Simulation summary

crystal & system & method & remark & result \\
\hline
beta-Ga$_{2}$O$_{3}$ & complex of a Ca substitutional on Ga and a Fe substitutional on Ga (Ca$_{\mathrm{Ga}}$–Fe$_{\mathrm{Ga}}$), charge -1, spin 5/2, on the Ga site with 6 O at a mean 2.00 Å and the Ga site with 6 O at a mean 2.00 Å, about C1 symmetry, nucleus: Fe with 6 O at 1.88 to 2.13 Å, part of the defect and with the most spin & DFT-HSE06 & - & N↑ − N↓ in the atom's Voronoi cell 4.287 electrons; spin-up minus spin-down s occupation in the atom's PAW sphere 0.012 electrons; p-projected spin magnetization within the atom's PAW sphere 0.022 electrons; d-orbital spin population in the atom's PAW sphere 4.216 electrons \\
reaction TiCpCl* → Ti(Cp)* + Cl* on Si/Ti-terminated Ti5Si3(0001) & - & harmonic transition-state theory on optB88-vdW//rev-vdW-DF2 & the same calculation in rev-vdW-DF2 missed its lab check on barriers; the program warned about an electronic state & lg(k$_{fwd}$/s⁻¹) at 200 °C 8.0; lg(k$_{fwd}$/s⁻¹) at 300 °C 8.9; lg(k$_{fwd}$/s⁻¹) at 400 °C 9.6; log10 k$_{b}$ (s⁻¹ per site, unit coverages) at 300 °C 3.1 \\